First-principles data

When the rubidium mercury aluminum telluride RbHg2AlTe4 [I222, No. 23] is calculated with DFT (r2SCAN), the hole effective mass (harmonic mean over directions) is 0.965 m0, the Voigt–Reuss–Hill shear modulus is 8.20 GPa, the VRH Young's modulus is 20.67 GPa, the Poisson's ratio (Voigt–Reuss–Hill average) is 0.260 and the polycrystalline longitudinal sound velocity is 2.130 km s⁻¹.
When the strontium telluride Sr2Te3 [P-1, No. 2] is calculated with HISS, the Debye temperature from elastic constants is 163.0 K.
We ran MACE-MPA-0 (machine-learned potential) on intermetallic Lu2ZnNi2 [Immm, No. 71] and found that its formation energy per atom is -0.5 eV/atom.
We ran OFR2 on the vanadium tungsten tantalum carbide VWTa2C4 [R-3m, No. 166] and found that its atomic volume is 10 A^3/atom.
When Nb6CuP2 [P-62m] is calculated with hybrid DFT (HSE06), the atomic volume is 16 A^3/atom.
When Ca2CdO3 [C2/c] is calculated with hybrid DFT (HSE06), the atomic volume is 14 A^3/atom.
When AtCl2I [P-1, No. 2] is calculated with MVS, the hole effective mass (harmonic mean over directions) is 0.997 m0.
When intermetallic TiNb [Pmmn, No. 59] is calculated with HISS+SOC, the calculated band gap is 0.0 eV.
We ran DFT (PBEsol) on tin selenide (SnSe) [P63/mmc, No. 194] and found that its density of states within about 0.2 eV of the Fermi energy is 0.212 states/eV per atom, its ⟨v_F⟩ is 6.804 10⁵ m/s and its ΔE relative to I4/mmm is 12.85 meV/atom.
When C12H18Cd2Cl4N6S2 [P-1, No. 2] is calculated with PBEsol+D3, the calculated band gap is 3.1 eV.
When RuVO3 [R-3] is calculated with DFT (PBEsol), the mass density is 6.709 g/cm³, the nearest-neighbor distance averaged over all atoms is 1.957 Å, the unit cell dimension a is 5.049 Å, the lattice parameter c is 13.45 Å and the average nearest-neighbor distance at the 6-coordinate V site is 1.991 Å.
We ran hybrid DFT (HSE06) on AgAlO2 [P63/mmc] (+6.75% shear strain between [0001] and [11-20]) and found that its electron effective mass m* is 0.51 m0.
When intermetallic TaNb2MoW12 [Fmmm, No. 69] (at 4 GPa) is calculated with DFT (PBEsol), the atomic volume is 16 A^3/atom.
We ran EAM (force field) on intermetallic Ag4Al3 [I4mm, No. 107] (ε_biax = +2.4% in the (001) plane) and found that its atomic volume is 17 A^3/atom.
We ran LDA (VWN) on WSiSe [P4/nmm] and found that its density of states within about 0.2 eV of the Fermi energy is 0.389 states/eV per atom.
When MnP-type MoAs [Pnma] is calculated with HSEsol, the calculated band gap is 0.0 eV.
We ran DFT (PBEsol) on P4Pr5S [Immm, No. 71] and found that its magnetic moment per atom is 1.0 μB/atom.
We ran rev-vdW-DF2 on S4Se2VW2 [P3m1, No. 156] (collinear AFM, moments changing sign from one (10-10) plane to the next) and found that its atomic volume is 19 A^3/atom.
When MgCdCo2Ni2In2 [P-4m2] is calculated with PBEsol+DMFT, the largest paramagnetic-state d-shell local moment at long times is 0.494 μ_B, the instantaneous d-shell moment (maximum over sites) is 1.422 μ_B and the quasiparticle mass renormalization is 1.806.
We ran r²SCAN+D3(BJ) on 1T-platinum disulfide (under +6.75% shear between [11-20] and [0001]) (remark: doubtful) and found that its hole effective mass (harmonic mean over directions) is 0.473 m0.
We ran PET-OMat-S (machine-learned potential) on intermetallic Ta5Rh4Co [P4/mmm, No. 123] and found that its bulk modulus K is 222 GPa.
When intermetallic Mn3Fe2Co2 [Fmmm, No. 69] (uniaxial [001] strain of +1.6%) is calculated with PET-OMat-S (machine-learned potential), the strain energy E_s is 1.847 meV/atom and the stress along the uniaxial loading direction (positive for tension) is 3.351 GPa.
When Sr2AlNbO6 [Fm-3m] (+3% biaxial strain in the (001) plane) is calculated with hybrid DFT (HSE06), the mass density is 5.327 g/cm³, the nearest-neighbor distance averaged over all atoms is 2.102 Å, the shortest O nearest-neighbour distance is 1.854 Å, the longest O bond length in the first coordination shell is 2.005 Å and the lattice strain perpendicular to the (001) planes is -2.017 %.
We ran PET-OMat-S (machine-learned potential) on Sc4As3P [Pm-3m] and found that its atomic volume is 20 A^3/atom.
We ran hybrid DFT (HSE06) on C2Hf3N3V2 [R3m, No. 160] (remark: doubtful: it includes the strain energy of another functional's geometry) and found that its formation energy per atom is -1.2 eV/atom.
When intermetallic Ti2Rh2ZnGa [C2/m, No. 12] is calculated with MS2 (remark: doubtful: it includes the strain energy of another functional's geometry), the formation energy per atom is -0.7 eV/atom.
When Mg5SSeTe3 [R3m] is calculated with PET-MAD-S 1.6 (machine-learned potential), the atomic volume is 30 A^3/atom.
When Mg3ZnS4 [P-43m] is calculated with MACE-MPA-0 (machine-learned potential), the atomic volume is 22 A^3/atom.
We ran DFT (r2SCAN) on LiNaS4SbSc [P2/m, No. 10] and found that its atomic volume is 20 A^3/atom.
We ran DFT (r2SCAN) on Bi6O8Se [R-3, No. 148] and found that its electron effective mass m* is 0.50 m0.
We ran BEEF-vdW on intermetallic Mg3Y3Au2Cu [P-62m, No. 189] and found that its density of states within about 0.2 eV of the Fermi energy is 0.773 states/eV per atom.
We ran DFT (r2SCAN) on intermetallic YPtNi3Pd [Imma, No. 74] and found that its formation energy per atom is -0.5 eV/atom.